Simulation summary

DFT-HSE06 run on SrLaAgSeTe2 in Cmcm, no. 63, neutral vacancy on the Se sublattice, cell size N_atoms = 36 finished: mean radial shift ⟨Δr⟩ of the defect's first neighbours (negative if inward) = -0.173 Å, largest host-atom relaxation distance = 0.847 Å
optB88-vdW run on Pt2Pd in I4/mmm finished: DOS near EF (about ±0.4 eV) = 1.581 states/eV per atom
TPSS run on Ba8Bi5Se in I-4, no. 82, neutral He at an interstitial site, 28-atom host supercell, chemical potentials taken from the elemental phases (remark: doubtful: it includes the strain energy of another functional's geometry) finished: formation energy E_f = 0.57 eV
DFT-r2SCAN run on Ba3Pd2Cu2(010) surface in C2/m, no. 12, slab thickness = 8.7 Å finished: DOS near EF (about ±0.2 eV) = 0.542 states/eV per atom
DFT-r2SCAN run on LiScIrSb(110) surface in F-43m, no. 216, slab thickness = 6.8 Å finished: average nearest-neighbour interatomic distance = 2.667 Å, z_max − z_min of the slab's atomic positions = 7.569 Å, shortest interatomic contact = 2.606 Å
r2SCAN+SOC run on Ba3InO in R-3m, no. 166, Sn dopant on an In site, 1 out of 7 finished: DOS near EF (about ±0.4 eV) = 0.680 states/eV per atom
DFT (LDA) run on TiMo2Al in F-43m, no. 216, Ga dopant on an Al site, 1 out of 16 (remark: doubtful: it includes the strain energy of another functional's geometry) finished: substitution energy E_sub = 0.01 eV
RS-DDH run on 2H beta-gallium selenide, Ta dopant on a Se site, 1 out of 16 finished: M_tot per cell = 1 μB, maximum local spin moment = 0.551 μB
rev-vdW-DF2 run on Hf2STe3 in P-3m1, no. 164 finished: GH = 19.37 GPa, VRH Young's modulus = 46.73 GPa, elastic stiffness constant C11 = 85.53 GPa, elastic stiffness constant C12 = 16.73 GPa, elastic stiffness constant C13 = 8.35 GPa, elastic stiffness constant C33 = 30.92 GPa
vdW-DF2 run on GaSF in Pnnm, no. 58, P dopant on a S site, 1 out of 8 finished: computed maximum bandgap in the neighbourhood of the Fermi energy = 0.952 eV, computed HOMO-LUMO gap = 0.952 eV
DFT-r2SCAN run on Cd3Ga in Cmcm, no. 63 finished: DOS near EF (about ±0.4 eV) = 0.328 states/eV per atom
DFT-PBEsol run on Co7B3 in P63mc, no. 186, Mn dopant on a Co site (site 1 of 3), 1 out of 28 finished: substitution energy E_sub = -0.04 eV
MACE-MPA-0 (machine-learned potential) run on Zr8N2O3 in C2/m, no. 12 finished: formation energy = -1.79 eV atom⁻¹
evGW0@PBEsol run on B2PAs in Cm, no. 8, +1.2% biaxial strain in the (10-10) plane ({211} of the parent cubic lattice) finished: computed maximum bandgap in the neighbourhood of the Fermi energy = 1.399 eV, computed HOMO-LUMO gap = 1.399 eV
SCAN run on Th3Pt4 in R-3, no. 148 (remark: doubtful: it includes the strain energy of another functional's geometry) finished: formation energy = -1.43 eV atom⁻¹
DFT-HSE06 run on Y2Zn5Si in P21/m, no. 11, Al dopant on a Zn site (3-fold site), 1 out of 20 finished: substitution energy E_sub = -0.22 eV
DFT-r2SCAN run on NaLuSeS in P2/m, no. 10 finished: mean atomic volume = 23.1 Å3/atom
DFT-PBEsol run on Sc2InC in R-3m, no. 166, Sn dopant on an In site, 1 out of 7 finished: DOS near EF (about ±0.4 eV) = 0.535 states/eV per atom
rev-vdW-DF2 run on MoRu4Al3 in I4/mmm, no. 139, neutral Ru antisite on the Mo site, cell size N_atoms = 32 finished: DOS near EF (about ±0.4 eV) = 0.588 states/eV per atom
MVS run on Y2PtTe(11-20) surface in R3m, no. 160, slab thickness = 12.4 Å finished: vacuum work function = 3.26 eV
DFT-PBEsol run on strontium pyrovanadate (Sr2V2O7) in P-1, no. 2, neutral vacancy on the O sublattice (site 1 of 7), cell size N_atoms = 44 finished: M_tot per cell = 2 μB, maximum local spin moment = 0.509 μB
DFT-r2SCAN run on RbMnO6I in P312, no. 149 finished: maximum local spin moment = 2.808 μB
WC run on Ba3ScTa2O9 in P-3m1, no. 164, neutral Ba antisite on the Ta site, cell size N_atoms = 30 finished: DOS near EF (about ±0.4 eV) = 0.252 states/eV per atom
PET-OMat-S (machine-learned potential) run on Ca2TiPd3Sb4 in P-4m2, no. 115, neutral Ca antisite on the Sb site (site 3 of 3), 30-atom host supercell, chemical potentials taken from the elemental phases finished: formation energy E_f = 3.12 eV
HISS run on RuPt2(001) surface in I4/mmm, no. 139, slab thickness = 5.8 Å (remark: doubtful) finished: DOS near EF (about ±0.2 eV) = 0.722 states/eV per atom
HISS run on Mn6Co5Ni in Immm, no. 71 finished: total magnetic moment per atom = 2.55 Bohr magnetons per atom
r2SCAN+rVV10 run on FrRbMnF5 in Pmmm, Co substituting for Mn, 1 in 4 finished: substitution energy E_sub = 2.78 eV
DFT-PBEsol run on Ag2ZnAsS4 in I-4, no. 82, neutral Ag antisite on the As site, cell size N_atoms = 32 finished: DOS near EF (about ±0.4 eV) = 0.304 states/eV per atom
PET-OMat-S+D3(BJ) (machine-learned potential) run on RbAlS2 in C2 finished: K0 = 13 GPa
r2SCAN+SOC run on Ca2RhAgN in P4/mmm finished: mean atomic volume = 19.1 Å3/atom
r2SCAN+SOC run on CaLa2CSn in P4/mmm, no. 123, neutral vacancy on the Sn sublattice, 30-atom host supercell, chemical potentials taken from the elemental phases finished: formation energy E_f = 3.75 eV
DFT-PBEsol run on ZrCu2Zn in Fm-3m, (110) surface, 10.8 Å film finished: vacuum work function = 4.04 eV